Calculated properties

Within r2SCAN-D4//ωB97X-D3(BJ), the gas-phase dissociation SnHI → SnH + I (remark: not checked against measurements) is found to have a bond strength (BDE, 0 K) of 2.73 eV. Within HSE06 hybrid DFT, Mg_In in free-standing monolayer InSe is found to have a q$_{max}$ (stable charge states) of 1 e and a most negative stable charge state of -1 e. Within r2SCAN+rVV10, the ligand transfer F* + HCl → Cl* + HF, which hands Cl to a top Al atom (originally bonded to 2 O and 2 F) on (0001) surface of fluorinated α-Al$_2$O$_3$, 10.2 F atoms/nm² (1.37 nm² cell) (remark: this method missed its lab check on barriers; no saddle was found; the starting site has a lower form) is found to have an E$_a$ from the adsorbed state of 0.65 eV and a maximum energy climb along the path through desorption, from any state to a later one of 0.65 eV. Within r2SCAN meta-GGA, an O vacancy (charge +1) in amorphous In2O3 (remark: not checked against measurements; a learned potential made the glass; such forms are almost never the stable ones; most sites may ionize in a larger cell) is found to have a second-moment width √M$_2$ of the whole EPR spectrum from In, Ga and H hyperfine couplings (mean value for 6 sites) of 270.8 mT, a narrowest overall EPR linewidth (standard deviation) from In, Ga and H hyperfine interactions across 6 sites of 201.7 mT, a maximum standard deviation of the full EPR spectrum due to In, Ga and H hyperfine coupling among 6 sites of 357.0 mT and a 1σ variation in the total rms hyperfine broadening of the ESR spectrum by In, Ga and H nuclei over 6 sites of 65.0 mT. Within PBEsol on r2SCAN geometries, silicon diffusion via vacancies in trigonal CW$_2$ (P$\bar{3}$1m) (on W's site, paired with a vacancy of W, rich limits set by the pure elements or spontaneous vacancies, ignoring other compounds) (remark: the same calculation in r2SCAN missed its lab check; diffusion in real samples may be far faster) is found to have an E$_a$ for diffusion, equilibrium c$_v$, W-rich of 3.85 eV and an E$_a$ for diffusion, equilibrium c$_v$, C-rich of 3.75 eV. Within scalar-relativistic r2SCAN, an isolated neutral Cl–Cs atom pair (lowest electronic state found, spin-unrestricted) is found to have an expectation value of the total spin-squared operator S² at r = 0.25 Å of 2.02, an expectation value of the total spin-squared operator S² at r = 0.3 Å of 2.93, an expectation value of the total spin-squared operator S² at r = 0.35 Å of 0.00, an expectation value of the total spin-squared operator S² at r = 0.4 Å of 0.00, an expectation value of the total spin-squared operator S² at r = 0.45 Å of 0.00 and an expectation value of the total spin-squared operator S² at r = 0.5 Å of 2.01. Within r2SCAN meta-GGA, polar orthorhombic (Pca21) Hf0.5Zr0.5O2 with Al on 6.25% of the cation sites, Sc on 6.25% of the cation sites and compensating vacancies on 3.12% of the O sites (stress-free, one quasi-random Hf14Zr14Al2Sc2O62 cell, single domain, axis 1 the long one and 3 along the polarization as counted from fluorite) (remark: not checked against measurements; a more distorted form of the stress-free polar phase is lower) is found to have a d$_{33}$,f of a substrate-clamped film along the c axis of -5.51 pm/V. Within DFT-LDA, TiO$_2$ (rutile) ((101) film strained 50% of the way to the lattice of SnO2, space group P1, the ideal rutile cell's axes, single domain at 0 K and fixed strain) (remark: the same calculation in r2SCAN+rVV10 missed its lab check; its symmetry isn't settled; undoped rutile TiO2 comes out much too soft) is found to have an average static permittivity ⟨ε$_s$⟩ of 424, a static ε$_r$ perpendicular to the film surface of 357, a static dielectric constant ε$_0$ in the a direction of 297, a total (electronic + ionic) dielectric constant along b of 218 and a zero-frequency relative permittivity for E ∥ c of 760.